First-principles data

compound  case  functional  remark  energy of the crystal that it was cut from relative to the bulk wurtzite (P63mc) phase [meV per cation]
freestanding (110)-oriented film of rocksalt ZnO (Fm-3m, 5 cation layers thick)  bare  HSE06 on r2SCAN+rVV10 geometries  not checked against measurements  265.5